With HSE06 hybrid DFT, we obtain for the Sn–H complex (Sn(Ge)–Hᵢ) in Ge (experimental lattice constants, q = -1, C_3v point group) (remark: the cell may be too small) a H–Ge bond length at the defect (64-site supercell, single k-point) of 1.653 Å.

Calculations on the gas-phase dissociative electron attachment e⁻ + W(vtms)(CO)4 → W(CO)4⁻ + SiMe3(vinyl) (vtms: vinyltrimethylsilane) with B2GP-PLYP-D3(BJ)//ωB97X-D3(BJ) (remark: not checked against measurements) yield a 0 K thermochemical threshold energy of 0.26 eV.

With r2SCAN meta-GGA, we obtain for Sn on C's site next to a vacancy of C in C in Fd-3m (net spin 1 μB at charge -1 and 0 μB at charge -2) a configuration coordinate displacement ΔQ for the -1/-2 transition of 0.12 amu^½ Å and a max. atomic displacement, -1/-2 of 0.01 Å.

Calculations on the removal of one surface atom as Ga(g) on GaAs(110) surface carrying 0.7 adsorbed oxygen atoms per nm², with no adsorbates beforehand (surface area of 1.35 nm² per cell) with rev-vdW-DF2//r2SCAN+rVV10 (remark: not checked against measurements; a rebuilt layer, which a real surface needn't reach; an upper bound) yield a removal energy at the easiest site found, with any ligands taken from the surface of 4.71 eV.

With RPBE//r2SCAN+rVV10, we obtain for the reaction Zr* + F* + Ga(NMe2)3(g) → Zr(NMe2)* + GaF(NMe2)2(g) at a top Zr atom (originally bonded to 6 F; already out on the surface, 6.4 Å from its lattice site) on fluorinated monoclinic ZrO2(-111), with 18.0 F per nm² (in a rebuilt form of the surface, 1.33 nm² cell) (remark: not checked against measurements; includes a rearrangement of the surface; the surface has many rebuilt forms, and lower ones may exist; the surface is metastable, as it has a lower form) a reaction energy of the ligand's uptake of 0.81 eV.

Calculations on the 13 O atoms (those within 4 Å of the defect) at an O vacancy holding one H (charge -1; as H on metal; the missing O was bonded to 3 In; nearest metals In at 2.1 Å, In at 2.2 Å, In at 2.3 Å, Zn at 3.1 Å and Zn at 3.2 Å) in non-crystalline In-Zn oxide of metal composition In:Zn = 1:1 with r2SCAN meta-GGA (remark: not checked against measurements; a learned potential made the glass; it may ionize in a larger cell; metals trap two of the electrons, and in HSE06 such forms are almost never as stable as charge +1; without the cell's charged background, about 0.2 eV higher per unit of positive charge) yield a mean O 1s binding energy shift in the initial-state approximation, relative to the same atoms without the defect of -0.11 eV.

With DFT-LDA, we obtain for cubic zinc-blende AlN with 12.5% of the cations substituted by Sr and 12.5% by Si (0 GPa, Al₃₆Sr₆Si₆N₄₈ quasirandom supercell, single configuration) (remark: not checked against measurements) an a lattice parameter of 4.447 Å.

Calculations on SiH₃CH₃* → SiH₂CH₃* + H* on Ni/Si-terminated NiSi(111) with 8.6 preadsorbed CO per nm² (in-plane cell area 1.16 nm²) with r2SCAN+rVV10//rev-vdW-DF2 (remark: the same calculation in rev-vdW-DF2 missed its lab check on clean surfaces' barriers; the surface itself rearranges) yield an activation energy (Ea) relative to the adsorbed reactant state of 0.95 eV, an energy of the activated complex relative to the reactant in the gas phase of 0.59 eV and a ΔEa,app (covered − clean), with gas-phase reference states of 0.89 eV.